Calculated properties

HfO₁₀VW₂ (Cm) by SCAN+rVV10 => net spin moment 0.1 μ_B/atom
Ga₂Tb (P6/mmm) by DFT (PBEsol) => net spin moment 2.0 μ_B/atom
(001)-oriented CmAs surface (Fm3̄m), 11.6 Å film by DFT (PBEsol) => net spin moment 3.5 μ_B/atom
Ru4Co, (0001) film, about 11 Å thick ({111} on the underlying cubic axes) by DFT (PBEsol) (remark: doubtful) => net spin moment 0.3 μ_B/atom
MoFePtNi (I-4m2), (100) surface, 7.2 Å film by r2SCAN meta-GGA (remark: doubtful) => net spin moment 0.6 μ_B/atom
Fe13Co3 (P4/mmm) by HSE06 hybrid DFT => net spin moment 2.7 μ_B/atom
Fe₂Ir₂Pt₃Rh₂ (Cm) by r2SCAN meta-GGA (remark: not the ground state) => net spin moment 1.0 μ_B/atom
(001)-oriented Cr₂Pt₈V surface (Immm), 5.8 Å film by HSE06 hybrid DFT => net spin moment 0.8 μ_B/atom
MnPt3Cu (Cmcm) by r²SCAN+rVV10 (remark: not the ground state) => net spin moment 0.9 μ_B/atom
(100)-oriented Ge₂MnPt₇ surface (I4/mmm), 3.9 Å film by HSE06 hybrid DFT => net spin moment 0.5 μ_B/atom
MnNiS₄ (C2/m) by r²SCAN+rVV10 => net spin moment 0.4 μ_B/atom
CdMnPdTi (Pmmm) by DFT (PBEsol) (remark: doubtful) => net spin moment 0.3 μ_B/atom